Cd1 O2 Zn1 [Cm], Ga_Cd (site 1 of 3), 11.1% Ga substitution
functional: DFT-PBEsol
lattice constant a: 12.31 Å
lattice constant b: 3.375 Å
lattice constant c: 8.149 Å
mean distance from the doped site to its 4 nearest neighbours: 1.879 Å
change in volume per atom: -1.788 %

CsCl-type RbI [Pm-3m], S_I, 1/16 substitution
functional: DFT-PBE
lattice constant a: 4.463 Å
mean distance from the doped site to its 8 nearest neighbours: 3.763 Å
change in volume per atom: -1.468 %

Co1 Ni1 Si4 [P4/mmm], Ge_Si, 25% Ge substitution
functional: DFT-PBEsol
lattice constant a: 3.833 Å
lattice constant c: 5.388 Å
mean distance from the doped site to its 10 nearest neighbours: 2.571 Å
change in volume per atom: 4.319 %

As1 Be1 Li1 [P4/nmm], Sn_As, 1/8 substitution
functional: DFT-PBE
lattice constant a: 3.753 Å
lattice constant c: 6.372 Å
mean distance from the doped site to its 4 nearest neighbours: 2.517 Å
change in volume per atom: 2.434 %

Al4 Ga1 P5 [I-4m2]
functional: DFT-PBE
lattice constant a: 3.896 Å
lattice constant c: 27.49 Å
density: 2.646 g/cm³
mean distance to the nearest neighbour: 2.383 Å
shortest distance between two atoms: 2.380 Å

Hf1 O2, (001)-oriented slab, around 8 Å in thickness
functional: DFT-PBEsol
lattice constant a: 6.803 Å
lattice constant b: 6.803 Å
mean distance to the nearest neighbour: 1.993 Å
height between the outermost atoms: 6.401 Å

Mo1 S2 Se2 W1 [Cm]
functional: PBE+D3(BJ)
lattice constant a: 12.57 Å
lattice constant b: 3.219 Å
lattice constant c: 11.14 Å
density: 7.481 g/cm³
mean distance to the nearest neighbour: 2.443 Å
β of the conventional cell: 98.64 °

Ge1 Hf1 O4 [Cmmm]
functional: DFT-PBE
lattice constant a: 6.564 Å
lattice constant b: 6.700 Å
lattice constant c: 3.073 Å
density: 7.743 g/cm³
mean distance to the nearest neighbour: 1.959 Å
mean distance from Ge to its 6 nearest neighbours: 1.955 Å